Simulation summary

Within r²SCAN + a Boltzmann size-effect model, Lu$_{2}$Ni$_{2}$In (Cmmm, #65) ((110) surface on top, [001] current flow, single-crystal, purely diffuse surfaces, a the shorter of the a and b axes) (remark: not checked against measurements; its bulk resistivity comes from a calculation that missed its lab check) is found to have a 295 K resistivity of a 5 nm-thick film of 17.7 μΩ cm, a 295 K resistivity of a 10 nm-thick film of 15.2 μΩ cm and a 295 K resistivity of a 20 nm-thick film of 13.7 μΩ cm.
LuAlSi (Cmcm, #63) ((011)-oriented single crystal, current direction [100], completely diffuse boundary scattering at the surfaces) was studied in r²SCAN + a Boltzmann size-effect model (remark: not checked against measurements; its bulk resistivity comes from a calculation that missed its lab check), where its 295 K resistivity of a 5 nm-thick film equals 20.9 μΩ cm, its 295 K resistivity of a 10 nm-thick film equals 16.0 μΩ cm and its 295 K resistivity of a 20 nm-thick film equals 13.2 μΩ cm.